{"formula": "InS (indium monosulfide)", "case": "2D form, -1.5% uniaxial strain in its plane, at right angles to a shortest lattice vector", "xc": "PBEsol", "electron band mass [m₀]": 0.24}
{"formula": "NiInK2P2", "sg": "Cmce, No. 64", "xc": "PBE", "cell volume per atom [Å^3/atom]": 24}
{"formula": "In3AlN2As2", "sg": "Pm, No. 6", "case": "-2.25% uniaxial strain along [100]", "xc": "SCAN", "D(E) averaged from about 0.2 eV below to about 0.2 eV above E_F [states/eV per atom]": 0.106}
{"formula": "cubic Laves phase Rh2Sr", "xc": "PBEsol", "remark": "without LO-TO splitting", "highest optical phonon frequency at Γ [cm^-1]": 226}
{"formula": "ZrNbN2", "sg": "Pmma", "xc": "PBEsol", "D(E) averaged from about 0.4 eV below to about 0.4 eV above E_F [states/eV per atom]": 0.395}
{"formula": "PbZnPdRu", "sg": "P4mm, No. 99", "case": "+1.6% biaxial strain in the (001) plane", "xc": "r2SCAN+rVV10", "cell volume per atom [Å^3/atom]": 16}
{"formula": "2H-copper indium oxide", "case": "-2% biaxial strain in the (0001) plane", "xc": "PBEsol", "theoretical energy band gap [eV]": 0.4}
{"formula": "Sn2TaSc", "sg": "Pmn21, No. 31", "xc": "PET-OMat-S (machine-learned potential)", "formation energy from the elements [eV per atom]": -0.1}
{"formula": "Li2NbBiS6", "sg": "R-3", "xc": "MACE-MPA-0 (machine-learned potential)", "remark": "doubtful: it relaxed to a cell whose proportions differ from the given one's by over 8%", "G_VRH [GPa]": 14.90, "Hill-averaged Young's modulus [GPa]": 39.36, "C11 [GPa]": 58.59, "C12 [GPa]": 23.14, "C13 [GPa]": 29.70, "C33 [GPa]": 47.68}
{"formula": "Ta5NbN3", "sg": "Cm", "case": "-1% biaxial strain in the (001) plane", "xc": "PET-MAD-S 1.6 (machine-learned potential)", "cell volume per atom [Å^3/atom]": 13}
{"formula": "matlockite-type SrFCl", "sg": "P4/nmm, No. 129", "case": "-1.5% uniaxial strain along [100]", "xc": "PBEsol", "theoretical energy band gap [eV]": 5.7}
{"formula": "SiGe7", "sg": "P3m1", "case": "-3% uniaxial strain along [0001]", "xc": "LDA", "remark": "doubtful", "strain energy [meV/atom]": 9.650}
{"formula": "6H-CdI2", "sg": "P-3m1", "case": "+3% biaxial strain in the (0001) plane", "measured": "unstrained CdI2 (P-3m1 polytype with c = 20.52 A): a = 4.24, c = 20.52 Å; unstrained CdI2 (α (C6), P-3m1): density 5.67 g/cm³", "xc": "PBE+D3(BJ)", "cell length a [Å]": 4.368, "c-axis lattice parameter [Å]": 20.03, "density [g/cc]": 5.513, "mean distance to the closest neighbouring atom [Å]": 3.027, "distance from cadmium to the closest atom in its first coordination shell [Å]": 3.026, "maximum distance from Cd to its first-shell neighbors [Å]": 3.027}
{"formula": "Ti2PbSrO6", "sg": "I-42m, No. 121", "xc": "MACE-MPA-0 (machine-learned potential)", "remark": "without LO-TO splitting", "highest optical phonon frequency at Γ [cm^-1]": 773}
{"formula": "AuCs3Te", "sg": "P63/mmc, No. 194", "xc": "PBE", "electron band mass [m₀]": 0.57}
{"formula": "In3Au2CuSn6", "sg": "P-3m1", "xc": "revPBE", "formation energy from the elements [eV per atom]": 0.0}